Simulation summary

When HCOO/Mo(110) with 2.3 EtCp nm⁻² preadsorbed (slab cell with a surface area of 1.75 nm²) is calculated with rev-vdW-DF2, the net charge of the adsorbed species by Bader analysis is -1.34 e, the adsorption-induced work function change is 0.09 eV and the highest harmonic vibrational frequency of the adsorbate is 2978 cm⁻¹.

We ran rev-vdW-DF2 on CNH2 on the (001) face of Al/Cu-terminated η2-CuAl in the b < c < a setting and found that its net charge of the adsorbed species by Bader analysis is -1.68 e, its adsorbate-induced work function change, one adsorbate per 1.23 nm² is -0.35 eV and its highest harmonic vibrational frequency of the adsorbate is 3363 cm⁻¹.

When HI on Ru(0001) with 0.6 p-cymene nm⁻² preadsorbed (1.59 nm² cell, cymene: p-cymene) is calculated with rev-vdW-DF2 (remark: an adsorbed state may be short-lived), the net charge of the adsorbed species by Bader analysis is 0.07 e, the adsorption-induced work function change is -0.26 eV and the highest harmonic vibrational frequency of the adsorbate is 1555 cm⁻¹.

When Co(iPr-dad)2 adsorbed on Co/Si-terminated CoSi(100) precovered with 15.4 Si per nm² (1.56 nm² cell, iPr-dad: 1,4-diisopropyl-1,4-diazabutadiene) is calculated with rev-vdW-DF2 (remark: the surface itself rearranges; an adsorbed state may be short-lived; the layer is metastable), the net charge of the adsorbed species by Bader analysis is 0.13 e, the adsorption-induced work function change is -0.90 eV and the highest harmonic vibrational frequency of the adsorbate is 3099 cm⁻¹.

We ran rev-vdW-DF2 on NiCl adsorbed on I-precovered (6.1 nm⁻²) Si-terminated NiSi2(111) (slab cell with a surface area of 1.15 nm²) (remark: an adsorbed state may be short-lived) and found that its net charge of the adsorbed species by Bader analysis is -0.58 e, its adsorption-induced work function change is -0.10 eV and its highest harmonic vibrational frequency of the adsorbate is 279 cm⁻¹.

We ran rev-vdW-DF2 on adsorbed Ta(CH3)2(NH)Cl on ε-TaN(10-11) (N termination) (remark: some starts fell apart, so it may be short-lived) and found that its net charge of the adsorbed species by Bader analysis is -0.74 e, its adsorbate-induced work function change, one adsorbate per 1.12 nm² is 0.49 eV and its highest harmonic vibrational frequency of the adsorbate is 3334 cm⁻¹.

We ran rev-vdW-DF2 on SiH3SiH2 adsorbed on F-precovered (15.7 nm⁻²) Si-terminated TaSi2(10-12) (slab cell with a surface area of 1.53 nm²) (remark: the surface itself rearranges; the layer rearranges into a lower form than its reference; an adsorbed state may be short-lived; the layer has a lower arrangement that the search missed; the search may have missed a lower arrangement of the layer; may include a further rebuilding of the surface) and found that its net charge of the adsorbed species by Bader analysis is 0.38 e, its adsorption-induced work function change is -0.38 eV and its highest harmonic vibrational frequency of the adsorbate is 2198 cm⁻¹.

We ran r2SCAN+rVV10 on H2O2 adsorbed on the clean La2O3(0001) surface of the hexagonal phase (associative (non-dissociative) adsorption at 0.83 nm⁻²) (remark: at best metastable, as a reacted form is lower in r2SCAN+rVV10) and found that its net charge of the adsorbed species by Bader partitioning is -0.11 e and its adsorbate-induced shift of the vacuum level is 0.49 eV.

We ran r2SCAN+rVV10 on ZrCp(NMe2)3 adsorbed on fluorinated β-Ga2O3(010), with 2.9 terminal F and 8.7 bridging F per nm² (associative (non-dissociative) adsorption at 0.73 nm⁻²) (remark: the surface is metastable, as it has a lower form; a bond of the surface opens) and found that its net charge of the adsorbed species by Bader partitioning is 0.54 e and its adsorbate-induced shift of the vacuum level is -1.73 eV.

When AlI3 adsorbed on Al-terminated γ-TiAl(110) precovered with 17.5 Al per nm² (1.37 nm² cell) is calculated with rev-vdW-DF2, the net charge of the adsorbed species by Bader analysis is -1.02 e, the adsorption-induced work function change is 0.33 eV and the highest harmonic vibrational frequency of the adsorbate is 357 cm⁻¹.

When Si2H6* on Cl-precovered Rh(211), 5.6 Cl nm⁻² (slab cell with a surface area of 1.07 nm²) is calculated with rev-vdW-DF2 (remark: an adsorbed state may be short-lived; only a state on top of the layer, and a chemisorbed one may have been missed; it may split as it lands), the net charge of the adsorbed species by Bader analysis is 0.01 e, the adsorption-induced work function change is -0.04 eV and the highest harmonic vibrational frequency of the adsorbate is 2161 cm⁻¹.

When hexafluoroacetylacetone (enol) adsorbed on bare β-Si3N4(0001) (associative (non-dissociative) adsorption at 0.67 nm⁻²) is calculated with r2SCAN+rVV10 (remark: the surface is metastable, as it has a lower form; at best metastable, as a reacted form is lower in r2SCAN+rVV10), the net charge of the adsorbed species by Bader partitioning is -1.04 e and the adsorbate-induced shift of the vacuum level is -0.04 eV.

We ran r2SCAN+rVV10 on SiHCl3 on the fluorinated anatase TiO2(101) surface, terminal F 5.2 nm⁻², bridging F 5.2 nm⁻² (associative (non-dissociative) adsorption at 0.86 nm⁻²) and found that its net charge of the adsorbed species by Bader partitioning is 0.04 e and its adsorbate-induced shift of the vacuum level is -0.28 eV.

We ran rev-vdW-DF2 on CH* on N-precovered Ir(111), 3.9 N nm⁻² (slab cell with a surface area of 1.03 nm²) and found that its net charge of the adsorbed species by Bader analysis is -0.28 e, its adsorption-induced work function change is -0.21 eV and its highest harmonic vibrational frequency of the adsorbate is 3030 cm⁻¹.

We ran rev-vdW-DF2 on Ni(CO)4 adsorbed on Ni-terminated δ-Ni2Si(100) (axes b < a < c) precovered with 7.6 H per nm² (1.05 nm² cell) (remark: the layer rearranges into a higher form than its reference, and a lower one may exist; an adsorbed state may be short-lived; it may split as it lands) and found that its net charge of the adsorbed species by Bader analysis is -0.33 e, its adsorption-induced work function change is 0.05 eV and its highest harmonic vibrational frequency of the adsorbate is 2060 cm⁻¹.

When Al(CH2CHCH2)(C2H5) on Al-terminated Ni2Al3(10-11) is calculated with rev-vdW-DF2, the net charge of the adsorbed species by Bader analysis is -1.71 e, the adsorbate-induced work function change, one adsorbate per 1.21 nm² is 0.01 eV and the highest harmonic vibrational frequency of the adsorbate is 2971 cm⁻¹.

When Al(CH3CH(CH2)CH3)Cp adsorbed on Al/Cu-terminated θ-CuAl2(101) is calculated with rev-vdW-DF2, the net charge of the adsorbed species by Bader analysis is 0.25 e, the adsorbate-induced work function change, one adsorbate per 1.88 nm² is -0.41 eV and the highest harmonic vibrational frequency of the adsorbate is 3134 cm⁻¹.

We ran r2SCAN+rVV10 on CF2 on the clean TiO2-terminated tetragonal SrTiO3(001) surface (associative (non-dissociative) adsorption at 0.83 nm⁻²) (remark: the real surface's reconstruction is left out; at best metastable, as a reacted form is lower in r2SCAN+rVV10) and found that its net charge of the adsorbed species by Bader partitioning is 0.05 e and its adsorbate-induced shift of the vacuum level is 0.55 eV.

When atomic Si adsorbed on Si-terminated NbSi2(10-12) precovered with 13.7 Si per nm² (slab cell with a surface area of 1.53 nm²) is calculated with rev-vdW-DF2 (remark: the surface itself rearranges; the layer has a lower arrangement that the search missed), the net charge of the adsorbed species by Bader analysis is 0.22 e, the adsorption-induced work function change is 0.03 eV and the highest harmonic vibrational frequency of the adsorbate is 263 cm⁻¹.

We ran rev-vdW-DF2 on C2H5 adsorbed on Al-terminated Al3Ta(110) precovered with 4.3 C2H5 per nm² (slab cell with a surface area of 1.4 nm²) and found that its net charge of the adsorbed species by Bader analysis is -0.68 e, its adsorption-induced work function change is -0.01 eV and its highest harmonic vibrational frequency of the adsorbate is 3012 cm⁻¹.

When clean NiO(100) with adsorbed CF2 (associative (non-dissociative) adsorption at 0.73 nm⁻²) is calculated with r2SCAN+rVV10 (remark: no Hubbard U), the net charge of the adsorbed species by Bader partitioning is -0.05 e, the adsorbate-induced shift of the vacuum level is 0.42 eV and the unsigned net spin moment of the adsorbate by Hirshfeld population analysis is 0.08 μ_B.

When SiH2I adsorbed on the silicon-terminated (112) face of tetragonal MoSi2 already covered with 14.5 fluorine atoms per square nanometer (slab cell with a surface area of 1.24 nm²) is calculated with rev-vdW-DF2 (remark: the surface itself rearranges; the layer rearranges into a higher form than its reference, and a lower one may exist; the layer has a lower arrangement that the search missed; may include a further rebuilding of the surface), the net charge of the adsorbed species by Bader analysis is 0.24 e, the adsorption-induced work function change is -0.60 eV and the highest harmonic vibrational frequency of the adsorbate is 2193 cm⁻¹.

When atomic Al adsorbed on Al/Ru-terminated RuAl(110) is calculated with rev-vdW-DF2, the net charge of the adsorbed species by Bader analysis is 0.94 e, the adsorbate-induced work function change, one adsorbate per 1.01 nm² is -0.22 eV and the highest harmonic vibrational frequency of the adsorbate is 296 cm⁻¹.